Computed values

## PtScLaSi2 (space group I-4m2)
DFT (PBEsol) results
remark: without LO-TO splitting
highest-frequency Γ mode without LO–TO splitting: 406 1/cm

## bulk Janus 3R-MoSSe, at 4 GPa
rev-vdW-DF2 results
cell volume per atom: 17.8 Å³/atom

## AuCo3FeTi (space group R3m)
EAM (force field) results
cell volume per atom: 13.2 Å³/atom

## RuMoVTa (space group P4mm)
DFT-LDA results
computed band-gap energy: 0.00 eV

## SnBe2GeP4 (space group I-4)
HSE06 hybrid DFT results
computed band-gap energy: 1.65 eV

## orthorhombic GeS (space group Pnma)
HSE06 hybrid DFT results
computed band-gap energy: 1.69 eV
measured: band gap 1.6 eV

## VSe2 (space group R3m)
r2SCAN+D3(BJ)-ATM results
cell volume per atom: 20.5 Å³/atom

## CuAuK2Se2 (space group C2/m)
r2SCAN+D3(BJ)-ATM results
cell volume per atom: 30.2 Å³/atom

## FeB (space group Cmcm), -1.2% (001) biaxial strain
MACE-MPA-0 (machine-learned potential) results
lowest optical phonon frequency at Γ (imaginary shown as negative): 233.0 1/cm

## InTa3 (space group P4/mmm)
SOGGA results
incompressibility: 175 GPa

## Hg2OTe (space group Cm)
DFT (PBEsol) results
formation energy per atom: -0.13 eV per atom

## Al2InB2N5 (space group Imm2), +3% [001] uniaxial strain
HSE06 hybrid DFT results
computed direct gap E_g,dir: 3.340 eV
elastic strain energy: 9.486 meV atom⁻¹
uniaxial normal stress (compression negative): 11.38 GPa

## TlRhTiMg (space group F-43m)
DFT-LDA results
formation energy per atom: -0.23 eV per atom

## CaLi4Sb2 (space group R-3m)
DFT-LDA results
m_e*: 0.36 m₀

## ZnCdMg2SeS3 (space group Cm)
r2SCAN+D3(BJ) results
computed band-gap energy: 2.74 eV

## Hg2Zn3S5 (space group R3m), +2% uniaxial strain along [11-20]
SevenNet-l3i5 (machine-learned potential) results
lowest optical phonon frequency at Γ (imaginary shown as negative): 24.30 1/cm